Computed values

A 2D form of tin magnesium oxide (SnMgO<sub>2</sub>) (uniaxial strain ε<sub>xx</sub> = -3%, x ∥ shortest lattice vector) was studied in optB88-vdW, where its uniaxial stress (tension positive) equals -0.781 N/m.
A 2D form of AlTaSe<sub>2</sub>Te<sub>2</sub> (+3% uniaxial strain along the shortest lattice vector, other dimensions fixed) was studied in GGA-PBE, where its uniaxial stress (tension positive) equals 1.608 N/m.
Within LDA, a 2D form of NiSnO<sub>2</sub>Cl<sub>2</sub> (uniaxial strain ε<sub>xx</sub> = +0.75%, x ∥ shortest lattice vector) (remark: doubtful) is found to have a uniaxial stress (tension positive) of 0.874 N/m.